r2SCAN meta-GGA run on Pd6Zn5In in Cmmm, No. 65 finished: field gradient Vzz (In) = -6.72 ×10²¹ V/m², field gradient's asymmetry (In) = 0.16, quadrupole coupling size (In) = 125 MHz, highest NQR line (In) = 20.9 MHz
r2SCAN meta-GGA run on La2NiSi3 in Fmmm finished: mean Bader charge (La) = 1.48 e, mean Bader charge (Ni) = -0.78 e, mean Bader charge (Si) = -0.73 e
HSE06 hybrid DFT run on Cs2BrClF8 in Immm, No. 71 finished: calculated band gap = 5.21 eV
r2SCAN meta-GGA run on barium hexafluorohafnate (BaHfF6) in R-3m, No. 166 finished: electrons per atom (filled shells, Ba 5p) = 6.0, band centre from the valence band top (filled shells, Ba 5p) = -8.45 eV, electrons per atom (filled shells, Hf 5d) = 1.5, band centre from the valence band top (filled shells, Hf 5d) = -2.46 eV, electrons per atom (filled shells, F 2p) = 5.6, band centre from the valence band top (filled shells, F 2p) = -1.44 eV
HSE06 hybrid DFT run on Cs2AgCeBr6 in Fm-3m finished: calculated band gap = 4.65 eV
r2SCAN meta-GGA run on Hf3TiN2 in Amm2, No. 38 finished: interband ε2 (0.5 eV) = 25, interband ε2 (0.75 eV) = 25, interband ε2 (1 eV) = 24, interband ε2 (1.25 eV) = 22, interband ε2 (1.5 eV) = 17, interband ε2 (2 eV) = 14
r2SCAN meta-GGA run on Ta2RuAu in I4/mmm, No. 139 finished: shear modulus = 66.1 GPa, Young's modulus = 182 GPa, Poisson ratio = 0.38, density = 16.8 g/cm³, hydrostatic bulk modulus = 244 GPa, universal anisotropy index = 14
r2SCAN meta-GGA run on Sr6Ag2N in P21/c, No. 14 finished: field gradient Vzz (Ag) = 4.51 ×10²¹ V/m², field gradient's asymmetry (Ag) = 0.34, field gradient Vzz (N) = 0.61 ×10²¹ V/m², field gradient's asymmetry (N) = 0.92, quadrupole coupling size (N) = 0.302 MHz, highest NQR line (N) = 0.295 MHz
HSE06 hybrid DFT run on Rb2LaNb2O7Cl in P4/mmm, No. 123 finished: calculated least direct gap = 2.97 eV, calculated band gap with spin-orbit coupling = 2.89 eV
r2SCAN+U run on Sr2GdWO6 in C2/m, No. 12 finished: magnetic moment = 0.00 μB per atom
r2SCAN meta-GGA run on K2Na2F5 in C2/m, No. 12 finished: electrons per atom (filled shells, K 3p) = 6.0, band centre from the valence band top (filled shells, K 3p) = -9.75 eV, electrons per atom (filled shells, F 2p) = 5.7, band centre from the valence band top (filled shells, F 2p) = -0.97 eV
r2SCAN shifted to the HSE06 gap run on AcScTeO6 in P312, No. 149 finished: onset of direct absorption at 1 per μm = 5.42 eV, calculated onset above band gap = 0.64 eV, onset of direct absorption at 10 per μm = 5.88 eV, direct absorption at 589 nm = 0.00 per μm, efficiency of an ideal solar cell 0.5 μm thick by direct absorption = 0.0 %
r2SCAN meta-GGA run on Sr3Al2PuO9 in P-3m1, No. 164 finished: hole mass (in the ab plane) = 3.3 m_e, hole mass (along c) = 4.6 m_e
r2SCAN meta-GGA run on Y3Sc4Ga4 in Immm, No. 71 finished: volume = 23.4 Å³ per atom
r2SCAN meta-GGA run on NiRuIr in Ama2, No. 40 finished: plasma frequency = 4.71 eV, rms Fermi velocity = 2.97 ×10⁵ m/s, resistivity times mean free path = 7.23 ×10⁻¹⁶ Ω m², lowest plasma frequency = 3.94 eV, highest plasma frequency = 5.18 eV, resistivity times mean free path along best axis = 5.76 ×10⁻¹⁶ Ω m²
r2SCAN meta-GGA run on PbLaInCl6 in P-31c, No. 163 finished: r2SCAN gap without the coupling = 3.47 eV